At the r2SCAN meta-GGA level, trigonal AgAuNiSn in #156 (under 2.5 GPa pressure) shows a density of electronic states g(E) within roughly 0.2 eV on either side of the Fermi level of 0.347 states/eV per atom and a Fermi-surface average of vF of 6.442 10⁵ m/s. According to DFT (PBEsol), Li4Cu3 in I4/mmm has a density of electronic states g(E) within roughly 0.2 eV on either side of the Fermi level of 0.361 states/eV per atom. At the DFT (PBEsol) level, tetragonal Nb₈V in #139 (-1.6% uniaxial deformation along [001]) shows a density of electronic states g(E) within roughly 0.2 eV on either side of the Fermi level of 1.450 states/eV per atom, a strain energy Es of 2.493 meV per atom and an applied uniaxial stress (σ > 0 for tension) of -2.824 GPa. At the rev-vdW-DF2 level, V₂GaC MAX phase shows a density of electronic states g(E) within roughly 0.2 eV on either side of the Fermi level of 0.585 states/eV per atom. At the OFR2 level, tetragonal Y₂Sc₂O in #123 (under 8 GPa pressure) shows a density of electronic states g(E) within roughly 0.2 eV on either side of the Fermi level of 0.979 states/eV per atom. According to DFT-LDA, TiV2Mo in Fm-3m has a density of electronic states g(E) within roughly 0.2 eV on either side of the Fermi level of 1.693 states/eV per atom and a Fermi-surface average of vF of 3.792 10⁵ m/s. According to r2SCAN meta-GGA, tetragonal W₅Ta in #123 (+2% (001) biaxial strain, out-of-plane dimension fixed) has a density of electronic states g(E) within roughly 0.2 eV on either side of the Fermi level of 0.349 states/eV per atom, a strain energy Es of 26.26 meV per atom and an avg. in-plane stress (+ = tension) of 12.49 GPa. At the vdW-DF2 level, PdNiInSn in P4mm shows a density of electronic states g(E) within roughly 0.2 eV on either side of the Fermi level of 0.460 states/eV per atom and a Fermi-surface average of vF of 6.189 10⁵ m/s. At the rMS-RPBEl level, tetragonal Fe₅CoRh₂ in #139 (-2.25% (001) biaxial strain) shows a density of electronic states g(E) within roughly 0.2 eV on either side of the Fermi level of 0.503 states/eV per atom, a spin polarization ratio near the Fermi energy of -49.58 % and a largest local magnetic moment (spin contribution) of 3.010 μ_B. According to r²SCAN+SOC, tetragonal HfMn₂Zn₃ in #123 (remark: not the ground state) has a density of electronic states g(E) within roughly 0.2 eV on either side of the Fermi level of 0.531 states/eV per atom, a largest local magnetic moment (spin contribution) of 3.824 μ_B and a magnitude of the largest atomic orbital magnetic moment of 0.007 μ_B. At the HSE06 hybrid DFT level, B2 YbZn in Pm-3m shows a density of electronic states g(E) within roughly 0.2 eV on either side of the Fermi level of 0.547 states/eV per atom and a Fermi-surface average of vF of 6.670 10⁵ m/s. At the mBEEF level, 1T-niobium(IV) selenide shows a density of electronic states g(E) within roughly 0.2 eV on either side of the Fermi level of 0.597 states/eV per atom and a Fermi-surface average of vF of 4.554 10⁵ m/s. According to LDA (VWN), hexagonal CaHgGe in #194 has a density of electronic states g(E) within roughly 0.2 eV on either side of the Fermi level of 0.175 states/eV per atom. According to DFT (PBEsol), cubic BaCuZn₃ in #221 has a density of electronic states g(E) within roughly 0.2 eV on either side of the Fermi level of 0.617 states/eV per atom, a Hill shear modulus of 28.19 GPa, a modulus of elasticity (Hill average) of 71.92 GPa, an elastic stiffness coefficient c11 of 134.9 GPa, an elastic stiffness coefficient c12 of 12.62 GPa and an elastic stiffness coefficient c44 of 15.79 GPa. According to WC, orthorhombic CoPd₂ in #71 (+2.25% (001) biaxial strain) has a density of electronic states g(E) within roughly 0.2 eV on either side of the Fermi level of 0.960 states/eV per atom, a Fermi-surface average of vF of 3.270 10⁵ m/s, a spin polarization ratio near the Fermi energy of -71.24 % and a largest local magnetic moment (spin contribution) of 2.075 μ_B. According to r2SCAN meta-GGA, Cr3Fe3Ge2 in R32 (on the lattice of Cr3Mo3Ge2) has a density of electronic states g(E) within roughly 0.2 eV on either side of the Fermi level of 0.737 states/eV per atom, a spin polarization ratio near the Fermi energy of -27.03 % and a largest local magnetic moment (spin contribution) of 2.646 μ_B. At the HLE17 level, trigonal In₂NSb in #156 shows a density of electronic states g(E) within roughly 0.2 eV on either side of the Fermi level of 0.392 states/eV per atom. According to DFT (PBEsol), CrB-type manganese monoboride (+0.8% (010) biaxial strain) has a density of electronic states g(E) within roughly 0.2 eV on either side of the Fermi level of 0.601 states/eV per atom, a Fermi-surface average of vF of 2.667 10⁵ m/s, a spin polarization ratio near the Fermi energy of 15.37 %, a largest local magnetic moment (spin contribution) of 1.625 μ_B, a strain energy Es of 1.679 meV per atom and an avg. in-plane stress (+ = tension) of 4.305 GPa. At the LDA+SOC level, tetragonal Y₂FeAu in #123 (+1.5% (001) biaxial strain) shows a density of electronic states g(E) within roughly 0.2 eV on either side of the Fermi level of 0.782 states/eV per atom, a largest local magnetic moment (spin contribution) of 0.186 μ_B and a magnitude of the largest atomic orbital magnetic moment of 0.009 μ_B. According to r2SCAN meta-GGA, cubic CoNiAs in #216 has a density of electronic states g(E) within roughly 0.2 eV on either side of the Fermi level of 0.746 states/eV per atom, a Fermi-surface average of vF of 3.143 10⁵ m/s, a Hill shear modulus of 50.28 GPa, a modulus of elasticity (Hill average) of 138.2 GPa, an elastic stiffness coefficient c44 of 78.53 GPa and an isotropic Poisson ratio (VRH) of 0.374. At the HSE12 level, tetragonal BaMn₂Al₂ in #139 shows a density of electronic states g(E) within roughly 0.2 eV on either side of the Fermi level of 0.514 states/eV per atom and a largest local magnetic moment (spin contribution) of 4.723 μ_B. According to DFT (PBEsol), tetragonal Hf₅Te₄ in #87 (-0.5% (001) biaxial strain) has a density of electronic states g(E) within roughly 0.2 eV on either side of the Fermi level of 0.533 states/eV per atom, a strain energy Es of 0.417 meV per atom and an avg. in-plane stress (+ = tension) of -0.576 GPa. At the HSE06 hybrid DFT level, hexagonal FePdS₂ in #187 (lattice fixed to that of VPdS₂) shows a density of electronic states g(E) within roughly 0.2 eV on either side of the Fermi level of 0.260 states/eV per atom, a spin polarization ratio near the Fermi energy of 54.64 %, a Hill shear modulus of 39.40 GPa, a modulus of elasticity (Hill average) of 104.2 GPa, an elastic stiffness coefficient c11 of 123.3 GPa and an elastic stiffness coefficient c12 of 50.28 GPa. At the r2SCAN meta-GGA level, orthorhombic Ti₂FeCo₂ in #71 (+2% uniaxial deformation along [001]) (remark: doubtful) shows a density of electronic states g(E) within roughly 0.2 eV on either side of the Fermi level of 0.912 states/eV per atom, a spin polarization ratio near the Fermi energy of -15.96 % and a largest local magnetic moment (spin contribution) of 2.548 μ_B. At the r2SCAN meta-GGA level, monoclinic Nb₈Al in #12 shows a density of electronic states g(E) within roughly 0.2 eV on either side of the Fermi level of 1.000 states/eV per atom. At the DFT (PBEsol) level, FeMgIn3 in Pm-3m (remark: not the ground state; doubtful) shows a density of electronic states g(E) within roughly 0.2 eV on either side of the Fermi level of 0.573 states/eV per atom, an elastic stiffness coefficient c11 of 161.4 GPa, an elastic stiffness coefficient c12 of 11.87 GPa and an elastic stiffness coefficient c44 of -2.59 GPa. At the AM05 level, Pd6Ge2Si in P-62m shows a density of electronic states g(E) within roughly 0.2 eV on either side of the Fermi level of 0.250 states/eV per atom. According to LAK, monoclinic Na₂ScTiO₄ in #10 (remark: doubtful) has a density of electronic states g(E) within roughly 0.2 eV on either side of the Fermi level of 0.239 states/eV per atom. At the r2SCAN meta-GGA level, a sheet of NbS₂ (niobium(IV) sulfide) shows a density of electronic states g(E) within roughly 0.2 eV on either side of the Fermi level of 0.630 states/eV per atom. At the optB88-vdW level, TiNbGe2Si2 in C2 (-2.4% uniaxial strain along [010]) shows a density of electronic states g(E) within roughly 0.2 eV on either side of the Fermi level of 0.326 states/eV per atom, a strain energy Es of 6.387 meV per atom and an applied uniaxial stress (σ > 0 for tension) of -5.706 GPa. At the HSE12s+SOC level, Nb5Ta in P-62m (on the lattice of Hf5Ta) shows a density of electronic states g(E) within roughly 0.2 eV on either side of the Fermi level of 1.457 states/eV per atom. According to DFT (PBEsol), hexagonal UPt₂Sn in #194 (+0.8% (0001) biaxial strain) has a density of electronic states g(E) within roughly 0.2 eV on either side of the Fermi level of 1.579 states/eV per atom, a spin polarization ratio near the Fermi energy of 42.20 %, a largest local magnetic moment (spin contribution) of 1.147 μ_B, a strain energy Es of 1.029 meV per atom and an avg. in-plane stress (+ = tension) of 1.086 GPa.